Simulation summary

PBEsol predicts that the Zr2Co3Ga(10-11) surface (P6_3/mmc) (NSP calculation) has a surface energy γ of 2.29 J m-2. r²SCAN predicts that the CaHfGeO5(1 0 0) surface (C2/c) has a surface energy γ of 0.92 J m-2. r²SCAN gives the V3GaC2(10-11) surface (P6_3/mmc) a surface energy γ of 2.23 J m-2. r²SCAN gives the Ta2FeOsAl2(1 1 0) surface (Cmcm) a surface energy γ of 2.43 J m-2. r²SCAN gives the β-rhenium dioxide(1 0 0) surface a surface energy γ of 2.01 J m-2. r²SCAN predicts that the (221) surface of HfZn2Al (P4/mmm) has a surface energy γ of 1.96 J m-2. PBEsol predicts that the K2Pt8P(1 4 0) surface (Amm2) has a surface energy γ of 1.31 J m-2. r²SCAN predicts that the Be3TaN3(10-11) surface (P6_3/mmc) has a surface energy γ of 2.19 J m-2. r²SCAN gives the (010) surface of CaAl2S4 (Fddd) (remark: may be polar) a surface energy γ of 1.36 J m-2. r²SCAN predicts that the Ni2IrPt(0 0 1) surface (P4/mmm) has a surface energy γ of 2.28 J m-2. r2SCAN+D4 gives a (10-10)-oriented surface of copper(II) telluride (CuTe) (P3m1) a surface energy γ of 0.33 J m-2. r2SCAN+rVV10 predicts that the Cs4Ca3I10(1 0 0) surface (I4/mmm) has a surface energy γ of 0.20 J m-2. r²SCAN predicts that the (111) surface of La2Y5Hf6N15 (Cm) has a surface energy γ of 1.90 J m-2. r²SCAN predicts that the (010) surface of Ba2YCu4O8 (Cmmm) has a surface energy γ of 0.83 J m-2. r²SCAN predicts that the (011) surface of RuSiAsP (Pnma) has a surface energy γ of 1.38 J m-2. r²SCAN gives the (010) surface of CuInPb2 (Cmcm) a surface energy γ of 0.34 J m-2.